Calculated properties

PdAuSn4 (P4/mmm) was studied in OFR2, where its formation energy from the elements equals -0.22 eV/atom.
A Sn-for-Hf substitution in C1 Hf2 N2 Ti1 (P-3m1, no. 164) (1 of 8 replaced) was studied in r2SCAN (remark: doubtful), where its substitution energy E_sub equals 6.45 eV.
The (010) surface of CoGa2 (Fddd) (6.5 Å film) was studied in optPBE-vdW, where its WF equals 4.72 eV.
K1 Na1 O6 Ta2 (Amm2, no. 38) was studied in DD-r2SCANH, where its calculated max. energy gap near EF equals 4.403 eV and its calculated gap between the highest occupied and lowest unoccupied levels equals 4.403 eV.